DFT results

Pt9Sn2Bi (P4/mmm), neutral Pt vacancy (site 3 of 4), 24-atom cell by r2SCAN -> mean outward shift of the defect site's first shell of neighbours -0.029 Å, largest shift of a host atom 0.149 Å
trigonal ScIn$_2$N$_3$ (#156), (11$\bar{2}$0)-oriented surface, film thickness 3.5 Å by r2SCAN -> surface energy 1.4 J/m²